Simulation summary

PBE gives orthorhombic Co2Mn2N in Cmmm (remark: doubtful) a spin polarization ratio near the Fermi energy of 25.98 %. LDA predicts that tetragonal Ba2O6RuV in P4/mmm (sheared by +2.4% between the [100] and [001] axes) (remark: doubtful) has a spin polarization ratio near the Fermi energy of 3.00 %. LDA predicts that Mo2TiVO8 in Pmmm has a spin polarization ratio near the Fermi energy of 17.12 % and a maximum atom-resolved spin moment of 1.083 Bohr magnetons. LDA gives HfNb2TiO8 in Cmm2 (+4.5% biaxial strain in the (010) plane, other dimensions held) a spin polarization ratio near the Fermi energy of 44.92 % and a maximum atom-resolved spin moment of 0.652 Bohr magnetons. PBEsol predicts that tetragonal Co2Pd in I4/mcm has a spin polarization ratio near the Fermi energy of -77.02 % and a maximum atom-resolved spin moment of 1.861 Bohr magnetons. PBEsol predicts that tetragonal CoFe6Ni5 in P4/mmm (+1% equibiaxial strain in (001)) has a spin polarization ratio near the Fermi energy of -34.34 %, a maximum atom-resolved spin moment of 2.597 Bohr magnetons, an E(ε) − E(0) of 1.173 meV/atom and a mean in-plane normal stress in the tension-positive convention of 2.139 GPa. PBE predicts that trigonal C2Si2SnTi in P3m1 (pressure: 8 GPa) (remark: doubtful) has a spin polarization ratio near the Fermi energy of 26.72 %. PBE predicts that a two-dimensional (2D) nanosheet of VSe2 (vanadium diselenide) (+2.4% in-plane biaxial strain) (remark: not the ground state) has a spin polarization ratio near the Fermi energy of 8.95 %, a maximum atom-resolved spin moment of 0.893 Bohr magnetons, an E(ε) − E(0) of 6.677 meV/atom and a mean in-plane 2D stress (positive = tensile) of 1.358 N/m. PBEsol predicts that a two-dimensional (2D) nanosheet of S4SnV (remark: doubtful) has a spin polarization ratio near the Fermi energy of 61.30 % and a maximum atom-resolved spin moment of 0.753 Bohr magnetons. PBE predicts that monoclinic Co2FeS4 in C2/m (remark: doubtful) has a spin polarization ratio near the Fermi energy of 11.48 %. PBEsol predicts that cubic Fe3GaN in Pm-3m has a spin polarization ratio near the Fermi energy of -13.20 % and a maximum atom-resolved spin moment of 1.581 Bohr magnetons. PBE gives hexagonal C2PrRu3 in P6/mmm a spin polarization ratio near the Fermi energy of 78.45 % and a maximum atom-resolved spin moment of 1.863 Bohr magnetons.